First-principles data

Co2PBi in P-6m2, on the lattice of Co2PSb | DFT-PBEsol | near-Fermi-level density of states (DOS, window half-width ≈ 0.2 eV) 0.682 states/eV per atom | ⟨v_F⟩ 4.355 10⁵ m/s
Tb3Al in Pm-3m, -1% uniaxial strain along [111] | rSCAN | near-Fermi-level density of states (DOS, window half-width ≈ 0.2 eV) 0.777 states/eV per atom | ⟨v_F⟩ 2.242 10⁵ m/s | spin polarisation of the electronic states near the Fermi level 6.71 % | largest local magnetic moment (spin contribution) 6.093 Bohr magnetons
FeNiB₂ in Pmc2₁, +2.25% biaxial strain in the (001) plane, other dimensions held | revPBE (remark: doubtful) | near-Fermi-level density of states (DOS, window half-width ≈ 0.2 eV) 0.202 states/eV per atom
half-Heusler IrMnSb, +1.2% uniaxial strain along [001] | revPBE | near-Fermi-level density of states (DOS, window half-width ≈ 0.2 eV) 0.486 states/eV per atom | ⟨v_F⟩ 4.288 10⁵ m/s | spin polarisation of the electronic states near the Fermi level 43.16 % | largest local magnetic moment (spin contribution) 3.294 Bohr magnetons
Re2S3Se, sheet | rSCAN | near-Fermi-level density of states (DOS, window half-width ≈ 0.2 eV) 0.275 states/eV per atom
ZrReS2Se2 in P-6m2, on the lattice of WReS2Se2 | DFT-PBEsol | near-Fermi-level density of states (DOS, window half-width ≈ 0.2 eV) 0.818 states/eV per atom
Nb₄Te₃ in R3̄m, on the lattice of Bi4Te3 | rVV10 (remark: doubtful) | near-Fermi-level density of states (DOS, window half-width ≈ 0.2 eV) 0.867 states/eV per atom
HfTiMoS₆, nanosheet, on the lattice of HfSnMoS6 | DFT-r2SCAN | near-Fermi-level density of states (DOS, window half-width ≈ 0.2 eV) 0.422 states/eV per atom | spin polarisation of the electronic states near the Fermi level 100 % | largest local magnetic moment (spin contribution) 1.636 Bohr magnetons
MoCoGe in P6̄2m | DFT (LDA) | near-Fermi-level density of states (DOS, window half-width ≈ 0.2 eV) 1.429 states/eV per atom | spin polarisation of the electronic states near the Fermi level -10.66 % | largest local magnetic moment (spin contribution) 0.381 Bohr magnetons
CrF₂ in P4₂/mnm | DFT-PBE (remark: not the ground state) | near-Fermi-level density of states (DOS, window half-width ≈ 0.2 eV) 0.455 states/eV per atom | largest local magnetic moment (spin contribution) 3.647 Bohr magnetons [experiment: CrF2 (P21/c): ordered moment 3.96 μB (for Cr, 4.2 K)]
PbSnS3 in R3m, +1.6% biaxial strain in the (0001) plane | rev-vdW-DF2 (remark: doubtful: the average over energy may be far from the value at the Fermi level itself, and can even change the other way) | near-Fermi-level density of states (DOS, window half-width ≈ 0.2 eV) 0.172 states/eV per atom
B2 TiRu in Pm-3m | DFT-PBEsol | near-Fermi-level density of states (DOS, window half-width ≈ 0.2 eV) 0.269 states/eV per atom | Hill shear modulus 117.7 GPa | Hill-averaged Young's modulus 302.5 GPa | second-order elastic constant C11 451.4 GPa | second-order elastic constant C12 126.7 GPa | second-order elastic constant C44 94.66 GPa
Ag3CuAu2Sn2 in Pm | DFT-r2SCAN | near-Fermi-level density of states (DOS, window half-width ≈ 0.2 eV) 0.262 states/eV per atom
MgCu₃O₄ in Amm2 | LDA+U | near-Fermi-level density of states (DOS, window half-width ≈ 0.2 eV) 0.339 states/eV per atom | spin polarisation of the electronic states near the Fermi level -78.58 % | largest local magnetic moment (spin contribution) 0.698 Bohr magnetons
CoCuSn₂ in P6̄m2 | TPSS | near-Fermi-level density of states (DOS, window half-width ≈ 0.2 eV) 0.749 states/eV per atom
PdCoOSe in R3m, on the lattice of PdCoOTe | DFT-PBEsol | near-Fermi-level density of states (DOS, window half-width ≈ 0.2 eV) 0.845 states/eV per atom | ⟨v_F⟩ 2.140 10⁵ m/s | spin polarisation of the electronic states near the Fermi level -39.61 % | largest local magnetic moment (spin contribution) 2.019 Bohr magnetons